First-principles data

[r2SCAN meta-GGA] monoclinic Nb3Ta3As3Sb2P (space group C2, #5), (001) biaxial strain, ε = -2.25%: frequency of the lowest Γ-point optical mode (negative values denote imaginary frequencies) = 86.00 cm-1
[r2SCAN+D3(BJ)-ATM] orthorhombic TaCa2KO5 (space group Immm, #71): CBM effective mass = 1.19 m₀
[r2SCAN meta-GGA] LaInTe2 (space group R3m), -1% uniaxial strain along [11-20]: unit cell dimension c = 24.80 Å, ρ = 5.552 g/cm³, nearest-neighbor distance averaged over all atoms = 3.277 Å, shortest center-to-vertex distance in the Te coordination polyhedron = 3.216 Å, longest center-to-vertex distance in the Te coordination polyhedron = 3.607 Å, strain averaged over the two transverse directions = 0.303 %
[DFT (PBEsol)] tetragonal Au3Pd3Nb2Mg4 (space group I4/mmm, #139): bulk modulus B = 126 GPa
[DFT (PBEsol)] Mo2W3N5 (space group P-6m2): volume per atom = 10.0 Å3/atom
[r2SCAN meta-GGA] γ′-Co4N, +1% uniaxial strain parallel to [111]: frequency of the lowest Γ-point optical mode (negative values denote imaginary frequencies) = 133.7 cm-1
[PET-MAD-S 1.6 (machine-learned potential)] tetragonal ordered InP0.5Sb0.5 (space group I-42d, #122): c44 = 33.59 GPa, isotropic Poisson ratio (VRH) = 0.299, Vickers hardness (empirical model) = 3.708 GPa, longitudinal wave speed cL in a polycrystal = 4.017 km s⁻¹, S-wave velocity of the polycrystalline material = 2.151 km s⁻¹, elastic-constant Debye temperature TD = 230.4 K
[DFT (PBEsol)] rhombohedral TiMn2CdO6 (space group R3, #146), keeping the CdMn2SnO6 lattice: net spin moment = 0.80 μ_B/atom